Calculated properties

Formula, Symmetry, experiment, Method, Result
Cs2YbCl4, I4/mmm, -, DFT-r2SCAN, a-axis lattice constant 5.378 Å; lattice parameter c 17.32 Å; theoretical density 3.849 g/cm^3; average nearest-neighbor distance 2.919 Å
δ′-NbN, P63/mmc, "a = 2.968, c = 5.549 Å (δ', anti-NiAs type, 298 K); NbN (fcc, Fm-3m): density 8.47 g/cm³", DFT-r2SCAN, a-axis lattice constant 2.969 Å; lattice parameter c 5.584 Å; theoretical density 8.329 g/cm^3; average nearest-neighbor distance 2.211 Å; distance from nitrogen to the closest atom in its first coordination shell 2.211 Å; largest N–ligand distance in the first coordination shell 2.211 Å